DFT results

Compound  Symmetry  Method  Local magnetic moment on Co [μB]
Rh3Co2V3  Immm, No. 71  r2SCAN  -1.45